| Crystal | Symmetry | Case | Theory | Remark | Result |
|---|---|---|---|---|---|
| Nb | Im-3m | In migration by the vacancy mechanism, path: the lowest for long-range travel, on Nb's site, paired with a vacancy of Nb | DFT (PBEsol) | - | migration barrier 0.70 eV |
| monoclinic ZrO<sub>2</sub> | P2<sub>1</sub>/c, No. 14 | Ca at the Zr position neighboring Ti at the Zr position (CaZr–TiZr), charge -1, spin 1/2, about C1 symmetry, nucleus: O with 3 Zr at 2.06 to 2.15 Å, 2.74 Å from the atom with the most spin | DD-PBE0 on HSE06 geometries | this charge is never the stable one | isotropic hyperfine interaction with the oxygen-17 nucleus -3.83 MHz; axial component of the ¹⁷O hyperfine tensor, (A∥ − A<sub>iso</sub>)/2 -3.64 MHz; ¹⁷O NQCC -0.56 MHz; Voronoi spin population of the atom 0.020 electrons |
| wurtzite AlN | P63mc | Li on Al's site next to S on N's site, charge 0, spin 1/2, about Cs symmetry, nucleus: Al with 4 N at 1.87 to 1.90 Å, 1.9 Å from the atom with the most spin, mean of 2 alike | r2SCAN on HSE06 geometries | the isotropic part lacks core polarization | a<sub>iso</sub>(²⁷Al) -26.5 MHz; ²⁷Al dipolar hyperfine coupling b (A<sub>∥</sub> = a<sub>iso</sub> + 2b) 0.90 MHz |
| aminated monoclinic HfO<sub>2</sub>(001) (bridging NH<sub>2</sub>: 3.8 nm⁻², bridging OH: 3.8 nm⁻²) | - | Cl atom (bonded to B, and to Hf of the surface; accepting an H bond from N) of intact adsorbed BCl3, surface coverage 0.95 nm⁻² | HSE06 ΔSCF on r2SCAN+rVV10 geometries | its lab check passed, but had no case like this; the surface is metastable, as it has a lower form | E<sub>B</sub>(Cl 2p3/2) (adsorbate-free surface E<sub>vac</sub> = 0, calibrated to one experimental line) 203.62 eV |
| post-reaction complex of the gas-phase protolysis SiF(NH<sub>2</sub>)<sub>3</sub> + NH<sub>3</sub> → Si(NH<sub>2</sub>)<sub>4</sub> + HF | - | spin singlet | PW6B95-D3(BJ)//ωB97X-D3(BJ) | not checked against measurements | enthalpy at 298 K with respect to the infinitely separated reactants 47.3 kJ/mol |
| sapphire (Al<sub>2</sub>O<sub>3</sub>) | - | interstitial Ir (Ir<sub>i</sub>), charge +2, spin 1/2, about Ci symmetry, nucleus: Al with 6 O at 1.81 to 1.99 Å, 3.75 Å from the atom with the most spin, mean of 2 alike | hybrid DFT (HSE06) | - | ²⁷Al quadrupolar coupling constant -4.92 MHz; η<sub>EFG</sub> 0.49; Voronoi spin population of the atom 0.004 electrons; s-projected spin magnetization within the atom's PAW sphere 0.001 electrons; integrated p spin density inside the atomic PAW sphere 0.002 electrons; integrated d spin density inside the atomic PAW sphere 0.001 electrons |
| atomic H adsorbed on Al-terminated γ-TiAl(110) precovered with 8.8 Cl per nm² | - | 1.37 nm² cell | rev-vdW-DF2 | the surface itself rearranges; the layer rearranges into a lower form than its reference; an adsorbed state may be short-lived; the layer has a lower arrangement that the search missed; the search may have missed a lower arrangement of the layer; may include a further rebuilding of the surface; the layer is metastable | q<sub>ads</sub> (Bader) -0.72 e; adsorbate-induced work function change 0.25 eV; maximum harmonic vibrational wavenumber of the adsorbate 1216 1/cm |
| Ru | P6<sub>3</sub>/mmc, No. 194 | atomic I_ads on the (0001) face, stepped (01-19), unreconstructed, step type: A (close-packed, square microfacet), step sequence: alternating A/B, avg. terrace width: 10.5 Å, I line density: 1 per 8.1 Å of step | DFT (PBEsol) | the same calculation in r2SCAN+rVV10 missed its lab check | step-edge binding energy E<sub>b</sub> (most favourable terrace site to most favourable step site, positive for attraction to the step) 0.20 eV; step energy change Δβ per unit length (I moved from terrace to step) -25 meV/Å; log10 of the step-to-terrace site occupancy ratio (most stable site of each, dilute Boltzmann estimate at 25 °C) 3.4; log10 of the step-to-terrace site occupancy ratio (most stable site of each, dilute Boltzmann estimate at 200 °C) 2.1; log10 of the step-to-terrace site occupancy ratio (most stable site of each, dilute Boltzmann estimate at 400 °C) 1.5 |
| clean In<sub>0.5</sub>Ga<sub>0.5</sub>As(110) surface | - | etch step ClF3(g) → ClF (near the surface, with no covalent bond to it) + F (on 1 As) + F (on 1 In) (ClF3 breaking its Cl-F bond), cell area 1.46 nm² | rev-vdW-DF2//r2SCAN+rVV10 | not checked against measurements; the alloy is an ordered stand-in | adsorption energy E<sub>ads</sub> before reaction (negative = exothermic) -0.16 eV |
| the reaction Al(C2H5)3* → Al(C2H5)2* + C2H5* on Al/Sc-terminated Al3Sc(111) precovered with 2.5 acac per nm² | - | 2.03 nm² cell, acac: acetylacetonate | harmonic transition-state theory on rev-vdW-DF2 | this method missed its lab check on clean surfaces' barriers; the layer rearranges into a higher form than its reference, and a lower one may exist; any barrier to entering the layer is left out; may be too fast, as any rise to the separated fragments isn't counted | log10 of the reactive sticking coefficient at 300 °C, neglecting site blocking by the layer -1.6 |
| pristine Pt(111) surface | - | reaction Pt(MeCp)Me3 → C9H15Pt* + H* (dissociative adsorption), 1.07 nm² supercell | r2SCAN+rVV10 | not checked against measurements; a more strongly bound state lies off this path; its electronic state is in doubt | E<sub>ads</sub> before reaction (negative = bound) -1.49 eV |
| reaction Si2Cl6* → 2 SiCl3* on Ni-terminated δ-Ni2Si(100) (axes b < a < c) precovered with 13.4 Si per nm² | - | supercell area of 1.05 nm² | r2SCAN+rVV10//rev-vdW-DF2 | not checked against measurements; the surface itself rearranges | reaction energy for separately adsorbed reactants and products -2.18 eV |
| gaseous SeO2Cl | - | name: chlorodioxoselenium | G0W0@ωB97X-D3(BJ)//ωB97X-D3(BJ) | not checked against measurements | BE of occupied level 13 (levels counted from the highest, degeneracies grouped) 16.7 eV; BE of occupied level 14 (levels counted from the highest, degeneracies grouped) 20.9 eV; BE of occupied level 15 (levels counted from the highest, degeneracies grouped) 21.6 eV; BE of occupied level 16 (levels counted from the highest, degeneracies grouped) 26.6 eV; BE of occupied level 17 (levels counted from the highest, degeneracies grouped) 30.3 eV; BE of occupied level 18 (levels counted from the highest, degeneracies grouped) 31.1 eV |
| HCOOH* → CHOH* + O* on Mo(321) precovered with 1.2 C<sub>6</sub>H<sub>6</sub>/nm² | - | supercell area of 1.67 nm² | rev-vdW-DF2 | this method missed its lab check on clean surfaces' barriers; any barrier to entering the layer is left out | E<sub>TS</sub> − E(gas-phase reactant) -1.34 eV |
| TaAl<sub>3</sub> | I4/mmm, No. 139 | D0₂₂ lattice under isotropic (hydrostatic) tension | DFT (PBEsol) | - | mean stress σ<sub>m</sub> in hydrostatic tension at 0.8% mean normal strain 3.16 GPa; mean stress σ<sub>m</sub> in hydrostatic tension at 2% mean normal strain 7.30 GPa; mean stress σ<sub>m</sub> in hydrostatic tension at 4% mean normal strain 12.8 GPa; mean stress σ<sub>m</sub> in hydrostatic tension at 6% mean normal strain 16.9 GPa; mean stress σ<sub>m</sub> in hydrostatic tension at 8% mean normal strain 19.8 GPa; mean stress σ<sub>m</sub> in hydrostatic tension at 10% mean normal strain 21.7 GPa |
| SnSSe (S-Sn-Se from the top) on SnS<sub>2</sub> halfway between AbC AcB and AbC BaC stacking | - | site order bottom to top, uppercase = anion, coherently strained layers | DFT (LDA) | not checked against measurements | energy difference relative to the AbC AcB stacking configuration 25.67 meV per unit cell; vertical separation between the closest atomic planes of neighboring layers 2.977 Å; Δφ (electrostatic potential in vacuum, above minus below) -214.6 mV |
| NH<sub>2</sub>/H-terminated Si(100)-(2×1) (one of each per dimer, all NH<sub>2</sub> on the same side of the dimer row) | - | surface Si atom (bonded to H and 2 Si, and to C of the adsorbate; 1.6 Å below the adsorbate-free surface's top heavy atom) beside reacted HCOOH (inserted into a surface Si-Si bond), surface coverage 0.85 nm⁻² | HSE06 ΔSCF on r2SCAN+rVV10 geometries | other products may be lower | E<sub>B</sub>(Si 2p3/2) (adsorbate-free surface E<sub>vac</sub> = 0, calibrated to one experimental line) 103.93 eV; Si 2p3/2 chemical shift referenced to the substrate's own Si 2p3/2 line 0.58 eV |
| all-amorphous SiO<sub>2</sub>-on-InGaZnO<sub>4</sub> stack | - | O atom (bonded to 1 Si at 1.65 Å and 2 In at 2.15 to 2.18 Å; 3.9 Å from the defect's centre; 1.5 Å into the amorphous SiO2 from the interface) at an O vacancy with added H (charge +3; 1.8 Å into the amorphous InGaZnO4 from the interface) in a stack | r2SCAN ΔSCF on HSE06 geometries | atoms' shifts narrowly missed their lab check; one small model of the interface; includes a wider rearrangement of the stack; atoms move off their sites; the passivant doesn't stay bonded at the defect; a lower structure may be missing; includes this model's interface dipole | ΔE<sub>B</sub>(O 1s) referenced to the average line position inside the a-InGaZnO<sub>4</sub> layer without the defect 2.22 eV |
| TiSi<sub>2</sub> | Cmcm, No. 63 | tin impurity atoms dissolved, rich limits from the elemental reference phases or the onset of spontaneous vacancy formation, neglecting secondary compound phases | RPBE on r2SCAN geometries | not checked against measurements | equilibrium E<sub>a</sub> for interstitial diffusion from the ground-state site, Ti-rich 7.01 eV; equilibrium E<sub>a</sub> for interstitial diffusion from the ground-state site, Si-rich 6.32 eV |
| protonolysis reaction WCl<sub>6</sub>(g) + CH<sub>3</sub>CH<sub>2</sub>OH(g) → W(CH<sub>3</sub>CH<sub>2</sub>O)Cl<sub>5</sub>(g) + HCl(g) | - | - | transition-state theory with Eckart tunneling on ωB97M-V//ωB97X-D3(BJ) (ωB97X-V for some structures) | this method missed its lab check on rates; part of the path wasn't followed, so the barrier may be higher | decadic logarithm of the fraction of reactive collisions in the infinite-pressure limit at 100 °C -12.9; decadic logarithm of the fraction of reactive collisions in the infinite-pressure limit at 200 °C -11.2; decadic logarithm of the fraction of reactive collisions in the infinite-pressure limit at 300 °C -10.1; decadic logarithm of the fraction of reactive collisions in the infinite-pressure limit at 400 °C -9.3 |
| alpha-MoO3 | Pnma | interstitial Ar | DD-RSH-CAM | a lower state may be missing; the carriers may be the host's own; a further charge may be stable; this method missed its lab check | highest thermodynamically stable charge state 2 e |
| zinc-blende InP | F-43m | Re on In's site, net spin 2 μB at charge +2 and 1 μB at charge +1 | hybrid DFT (HSE06) | - | mass-weighted displacement ΔQ between charge states +2 and +1 1.48 amu^½ Å; largest atomic displacement between the +2 and +1 charge states 0.04 Å |
| elementary step SiBr* + H* → HBr* + Si* on Mo<sub>5</sub>Si<sub>3</sub>(110) with Si termination | - | - | RPBE//rev-vdW-DF2 | - | activation barrier with respect to the separately adsorbed reactants 2.02 eV |
| GaN | - | Be at the Ga position neighboring Mn at the Ga position (BeGa–MnGa), charge -1, spin 2, about Cs symmetry, nucleus: Ga with 4 N at 1.93 to 1.95 Å, 3.19 Å from the atom with the most spin, mean of 2 alike | hybrid DFT (HSE06) | the isotropic part lacks core polarization | isotropic hyperfine parameter a(⁶⁹Ga) 10.5 MHz; Ga-69 dipolar hyperfine constant A<sub>dip</sub> (A∥ = A<sub>iso</sub> + 2A_dip) 0.75 MHz |
| a free-standing (-111) film of 6 cation layers cut from monoclinic (P21/c) HfO2 | - | bare, doped with 1 Y for Hf and 1 interstitial H per 44 Å² cell, dopants in the middle layers | r2SCAN+rVV10 | not checked against measurements | average change in bond vectors upon doping, cation layer 1 counted inward from the surface, mean over both sides 0.01 Å; average change in bond vectors upon doping, cation layer 2 counted inward from the surface, mean over both sides 0.04 Å; average change in bond vectors upon doping, cation layer 3 counted inward from the surface, mean over both sides 0.09 Å |
| amorphous indium gallium oxide with an atomic In:Ga ratio of 1:5 | - | O atom (bonded to 3 In and 1 Ga; to 2 In and 1 Ga without the defect; 3.16 Å from the defect) at an O vacancy holding one H (charge -1; as H on metal; the missing O was bonded to 1 In and 2 Ga; nearest metals Ga at 1.7 Å, In at 1.9 Å, Ga at 2.1 Å, Ga at 3.1 Å and Ga at 3.6 Å) | LAK on r2SCAN geometries | such values missed their lab check; a learned potential made the glass; metals trap two of the electrons, and in HSE06 such forms are almost never as stable as charge +1 | C_Q(¹⁷O) -3.53 MHz |
| interstitial H atom near the interface of HfO<sub>2</sub> with GaAs(110) | - | 1.7 Å into the amorphous HfO2 from interface 2, the lower (110) face of GaAs against HfO2, bonded to 1 O at charge +1, bonded to 1 Ga + 1 Hf at charge -1 | hybrid DFT (HSE06) | one site in one model; the H stays a proton, with its electrons on the stack's own atoms | total spin magnetization in charge state 0 1 Bohr magnetons; minimum bond length at the H atom (H–O bond), charge state 0 0.995 Å; intrinsic atomic orbital (IAO) partial charge of H in charge state 0 0.38 e; largest atomic Hirshfeld spin population, on Ga, charge state 0 0.34 Bohr magnetons |
| SiH3 adsorbed on Co/Si-terminated CoSi(100) precovered with 0.6 iPr-dad per nm² | - | 1.56 nm² cell, iPr-dad: 1,4-diisopropyl-1,4-diazabutadiene | RPBE//rev-vdW-DF2 | the same calculation in rev-vdW-DF2 missed its lab check on clean surfaces; the clean surface's cell may differ in width | change in adsorption energy relative to the clean surface (positive = weaker binding) -0.07 eV |
| gaseous RhOF | - | name: fluorooxorhodium | G0W0@ωB97X-D3(BJ)//ωB97X-D3(BJ) | not checked against measurements | BE of occupied level 13 (levels counted from the highest, degeneracies grouped) 30.2 eV; BE of occupied level 14 (levels counted from the highest, degeneracies grouped) 34.3 eV |
| Mo(PF<sub>3</sub>)<sub>5</sub>_ads → Mo(PF<sub>3</sub>)<sub>4</sub>_ads + PF<sub>3</sub>_ads on Mo<sub>2</sub>N(001) (β phase, Mo/N surface termination) | - | - | rev-vdW-DF2 | this method puts whole depositions too far uphill | reaction energy for separately adsorbed reactants and products -1.33 eV |
| shorted capacitor of tetragonal (P42/nmc) Hf0.5Zr0.5O2 (100) between O-ended RuO2(100) electrodes | - | 8 cation planes thick, ordered alloy, clamped to the polar phase's lattice, pseudocubic indices, fourfold axis in the plane along the polar phase's long axis, rutile RuO2 strained to fit the film, abrupt single-domain model, at the wider of its two interfaces | r2SCAN+rVV10 | not checked against measurements; an electrode reconstructed; the film reconstructed here | 2D density of Hf(film)···O(electrode) close contacts 5.0 per nm²; min. contact length (film Hf to electrode O) 2.09 Å; average Hf–O contact length (Hf in the film, O in the electrode) 2.18 Å; 2D density of Hf(film)···Ru(electrode) close contacts 8.8 per nm²; min. contact length (film Hf to electrode Ru) 2.87 Å; average Hf–Ru contact length (Hf in the film, Ru in the electrode) 3.42 Å |
| C2H5 adsorbed on Ir(111) precovered with 7.8 Cl per nm² | - | 1.03 nm² cell | r2SCAN+rVV10//rev-vdW-DF2 | the same calculation in rev-vdW-DF2 missed its lab check on clean surfaces; the layer rearranges into a higher form than its reference, and a lower one may exist; the search may have missed a lower arrangement of the layer | formation energy relative to CH<sub>4</sub>(g) and H<sub>2</sub>(g) 1.65 eV; change in adsorption energy relative to the clean surface (positive = weaker binding) 0.87 eV |